MgWRu2(110) slab [#225] / RPBE / DFT (RPBE) adsorption energy for H*: -0.69 eV / E_ads of CO (RPBE): -1.973 eV / H adsorption energy minus CO adsorption energy (RPBE): 1.29 eV
Ni3V2O8(110) slab [#64], slab: large / RPBE / DFT (RPBE) adsorption energy for H*: -0.79 eV
Chevrel-type CdMo6Se8(10-11) slab, slab: large / RPBE / DFT (RPBE) adsorption energy for H*: 0.37 eV / E_ads of OH (RPBE): 0.262 eV / H adsorption energy minus OH adsorption energy (RPBE): 0.11 eV
chalcopyrite CuAlSe2 [I-42d], (110) surface / RPBE / DFT (RPBE) adsorption energy for H*: 0.57 eV
A15 Mo3Os(100) slab / RPBE / DFT (RPBE) adsorption energy for H*: -0.70 eV / E_ads of OH (RPBE): -1.301 eV / H adsorption energy minus OH adsorption energy (RPBE): 0.61 eV
TaN [P-62m], (10-11) surface / RPBE / DFT (RPBE) adsorption energy for H*: -0.80 eV / DFT (RPBE) adsorption energy for N*: -1.18 eV / RPBE adsorption energy difference E_ads(H) − E_ads(N): 0.38 eV
Cu3As(111) slab [#221] / RPBE / DFT (RPBE) adsorption energy for H*: -0.24 eV / DFT (RPBE) adsorption energy for O*: 0.60 eV / RPBE adsorption energy difference E_ads(H) − E_ads(O): -0.84 eV
MoRu6Al5(010) slab [#65] / RPBE / DFT (RPBE) adsorption energy for H*: -0.45 eV / DFT (RPBE) adsorption energy for S*: -1.622 eV / RPBE adsorption energy difference E_ads(H) − E_ads(S): 1.17 eV
LaCu2 [P6/mmm], (10-11) surface / RPBE / DFT (RPBE) adsorption energy for H*: -0.498 eV
Nb2C [Pnma], (011) surface / RPBE / DFT (RPBE) adsorption energy for H*: -1.04 eV
Ir2Ga5 [C2/c], (20-1) surface / RPBE / DFT (RPBE) adsorption energy for H*: -0.227 eV / E_ads of CO (RPBE): -1.52 eV / H adsorption energy minus CO adsorption energy (RPBE): 1.29 eV
Ir3AsSe7 [R3], (11-20) surface / RPBE / DFT (RPBE) adsorption energy for H*: -0.478 eV / E_ads of CO (RPBE): -1.80 eV / H adsorption energy minus CO adsorption energy (RPBE): 1.32 eV